First-principles data

formula	symmetry	case	theory	remark	result
bixbyite In<sub>2</sub>O<sub>3</sub>	Ia-3, no. 206	F replacing O next to Mg replacing In, charge +1, spin 1/2, on the In site with 6 O at a mean 2.18 Å, about C1 symmetry, nucleus: O with 4 In at 2.14 to 2.30 Å, 2.7 Å from the atom with the most spin	PBEsol on HSE06 geometries	-	¹⁷O A<sub>iso</sub> -6.53 MHz; b(¹⁷O) in A∥ = a + 2b -20.6 MHz; ¹⁷O nuclear quadrupole coupling e²Qq/h -1.29 MHz; site spin magnetisation (Voronoi-cell integration) 0.129 electrons
HfZrO4	Pc	Ga on Hf's site, polar orthorhombic phase, Hf and Zr in alternate (001) planes, charge -2, spin 1/2, about C1 symmetry, nucleus: O with 2 Zr at 2.06 to 2.16 Å and 1 Hf at 2.09 Å, 2.67 Å from the atom with the most spin	PBEsol on HSE06 geometries	this charge is never the stable one	¹⁷O A<sub>iso</sub> -28.1 MHz; b(¹⁷O) in A∥ = a + 2b -3.12 MHz; site spin magnetisation (Voronoi-cell integration) 0.040 electrons
zircon-type HfO<sub>4</sub>Si	-	Al replacing Si, charge +1, spin 1, about C2 symmetry, nucleus: O with 1 Al at 1.79 Å and 2 Hf at 2.19 to 2.36 Å, with the most spin, mean of 2 alike	DD-PBE0 on HSE06 geometries	a lower, rearranged state exists	¹⁷O A<sub>iso</sub> -24.5 MHz; b(¹⁷O) in A∥ = a + 2b -63.0 MHz; ¹⁷O nuclear quadrupole coupling e²Qq/h -14.6 MHz; site spin magnetisation (Voronoi-cell integration) 0.856 electrons
monoclinic HfO<sub>2</sub>	P2<sub>1</sub>/c, no. 14	Mo interstitial, charge -1, spin 1/2, about C1 symmetry, nucleus: O with 3 Hf at 2.12 to 2.14 Å and 1 Mo at 2.14 Å, 2.14 Å from the atom with the most spin	DD-PBE0 on HSE06 geometries	-	¹⁷O A<sub>iso</sub> -5.20 MHz; b(¹⁷O) in A∥ = a + 2b -6.12 MHz; ¹⁷O nuclear quadrupole coupling e²Qq/h -1.88 MHz; site spin magnetisation (Voronoi-cell integration) 0.044 electrons
monoclinic ZrO2	P21/c	vacancy of O, charge -1, spin 1/2, on the O site with 4 Zr at a mean 2.21 Å, about C1 symmetry, nucleus: O with 4 Zr at 2.13 to 2.30 Å, 3.94 Å from the atom with the most spin	HSE06	-	¹⁷O A<sub>iso</sub> -2.30 MHz; b(¹⁷O) in A∥ = a + 2b -3.48 MHz; ¹⁷O nuclear quadrupole coupling e²Qq/h -1.33 MHz; electric field gradient asymmetry parameter 0.09; site spin magnetisation (Voronoi-cell integration) 0.045 electrons; net p-electron spin within the atom's projector augmented-wave sphere 0.011 electrons
alpha-Al<sub>2</sub>O<sub>3</sub>	-	Al-site vacancy, charge +2, spin 3/2, about C1 symmetry, nucleus: O with 3 Al at 1.85 to 1.95 Å, 3.06 Å from the atom with the most spin	r2SCAN on HSE06 geometries	a lower, rearranged state exists; the state is in doubt; in a test radical the isotropic part was over 25% off the all-electron value	¹⁷O A<sub>iso</sub> -28.9 MHz; b(¹⁷O) in A∥ = a + 2b -35.1 MHz
wurtzite ZnO	P63mc	Cu on Zn's site, charge 0, spin 1/2, about Cs symmetry, nucleus: O with 3 Zn at 1.96 to 1.97 Å and 1 Cu at 2.01 Å, 2.01 Å from the atom with the most spin	PBEsol on HSE06 geometries	not a gapped ground state in this method; its structure isn't quite that of the measured centre	¹⁷O A<sub>iso</sub> -4.56 MHz; b(¹⁷O) in A∥ = a + 2b -5.83 MHz; ¹⁷O nuclear quadrupole coupling e²Qq/h 0.58 MHz; site spin magnetisation (Voronoi-cell integration) 0.048 electrons
periclase (MgO)	-	H interstitial next to the H interstitial, charge -1, spin 1/2, about D2h symmetry, nucleus: O with 6 Mg at 2.05 to 2.19 Å and 1 H at 2.21 Å, 2.21 Å from the atom with the most spin, mean of 4 alike	r2SCAN on HSE06 geometries	this charge is never the stable one; in a test radical the isotropic part was over 25% off the all-electron value	¹⁷O A<sub>iso</sub> -55.4 MHz; b(¹⁷O) in A∥ = a + 2b -7.83 MHz
α-quartz SiO2	P3221	F on O's site next to interstitial F, charge -1, spin 1/2, about C1 symmetry, nucleus: O with 2 Si at 1.60 to 1.63 Å, 1.63 Å from the atom with the most spin	HSE06	this charge is never the stable one	¹⁷O A<sub>iso</sub> -44.2 MHz; b(¹⁷O) in A∥ = a + 2b -4.42 MHz; ¹⁷O nuclear quadrupole coupling e²Qq/h -5.36 MHz; electric field gradient asymmetry parameter 0.35; site spin magnetisation (Voronoi-cell integration) 0.028 electrons; atomic s spin population ρ<sub>s</sub> (PAW sphere) 0.005 electrons
monoclinic GaInO<sub>4</sub>Zn	P2/m, no. 10	F interstitial, Ga and Zn ordered in rows, charge +2, spin 3/2, about Cs symmetry, nucleus: O with 2 Ga at 1.84 to 2.09 Å and 1 Zn at 2.24 Å, 5.75 Å from the atom with the most spin, mean of 2 alike	r2SCAN on HSE06 geometries	in a test radical the isotropic part was over 25% off the all-electron value	¹⁷O A<sub>iso</sub> -24.7 MHz; b(¹⁷O) in A∥ = a + 2b -26.2 MHz
rutile O<sub>2</sub>Ti	P4<sub>2</sub>/mnm, no. 136	O-site vacancy, charge +1, spin 1/2, about Cs symmetry, nucleus: O with 3 Ti at 1.87 to 2.05 Å, 2.05 Å from the atom with the most spin	DD-PBE0 on HSE06 geometries	the defect's images may have set the spin's place; its structure isn't quite that of the measured centre	¹⁷O A<sub>iso</sub> 4.56 MHz; b(¹⁷O) in A∥ = a + 2b -1.60 MHz; ¹⁷O nuclear quadrupole coupling e²Qq/h 1.68 MHz; site spin magnetisation (Voronoi-cell integration) 0.012 electrons
tetragonal SrTiO3	I4/mcm	Mg on Ti's site, charge -1, spin 1/2, about C1 symmetry, nucleus: O with 2 Ti at 1.88 to 2.03 Å and 2 Sr at 2.63 to 2.66 Å, 2.77 Å from the atom with the most spin	DD-PBE0 on HSE06 geometries	this charge is never the stable one; some of the distortion may be the host's own	¹⁷O A<sub>iso</sub> -1.49 MHz; b(¹⁷O) in A∥ = a + 2b -3.37 MHz; ¹⁷O nuclear quadrupole coupling e²Qq/h -1.12 MHz; site spin magnetisation (Voronoi-cell integration) 0.017 electrons
monoclinic Ga<sub>2</sub>O<sub>3</sub>	-	N replacing O next to a Ga-site vacancy, charge +3, spin 1/2, on the Ga site with 4 O at a mean 1.84 Å and the O site with 3 Ga at a mean 1.91 Å, about Cs symmetry, nucleus: O with 3 Ga at 1.86 to 1.92 Å, 3.89 Å from the atom with the most spin	PBEsol on HSE06 geometries	-	¹⁷O A<sub>iso</sub> -13.1 MHz; b(¹⁷O) in A∥ = a + 2b -1.82 MHz; ¹⁷O nuclear quadrupole coupling e²Qq/h 5.99 MHz; site spin magnetisation (Voronoi-cell integration) 0.012 electrons